First-principles data

B2 TiRu [Pm$\bar{3}$m, cubic], isolated Au solute atom / r²SCAN / heat of solution of Au on Ti's site: 0.89 eV / heat of solution of Au on Ti's site at saturation: 0.89 eV / change of volume by one atom of Au on Ti's site: 2.8 Å³ / binding energy of Au on Ti's site with a vacancy: -0.31 eV